compound  system  method  remark  electric quadrupole coupling constant C_Q of the O-17 nucleus [MHz]  asymmetry parameter η of the electric field gradient tensor
low-density amorphous InGaZnO4 (5.53 g/cm³)  O atom (neighbours Ga at 1.92 Å (which has 4 O), Zn at 1.97 Å (4 O), Zn at 2.01 Å (4 O), In at 2.26 Å (6 O); 2.45 Å from the defect) at an O vacancy holding one H (charge -1; as H on metal; the missing O was bonded to 1 In and 2 Zn; nearest metals Zn at 1.2 Å, In at 1.9 Å, Zn at 2.1 Å, Ga at 3.1 Å and Zn at 3.7 Å)  HSE06 on r2SCAN geometries  such values missed their lab check; a learned potential made the glass; metals trap two of the electrons, and in HSE06 such forms are almost never as stable as charge +1; includes a lasting rearrangement of the glass  2.43  0.38